Q: What does DFT (r2SCAN) give for the Σ3 (774)/(558)[1-10] asymmetric tilt grain boundary in bcc Ta (remark: may depend on the cell's size)?
A: The minimum Ta-Ta internuclear distance is 2.57 Å.